DFT results

Formula & Space group & System & Theory & Re-Ge bond length (4 nearest Ge atoms) [Å] & Force constant k of the Re–Ge stretch (4 nearest Ge atoms) [eV/Å²] \\
\hline
zinc-blende Ge0.5Si0.5 & F-43m, cubic & Re-for-Si substitution, ordered structure, -1 charge state & DFT-PBEsol & 2.39 & 12.2 \\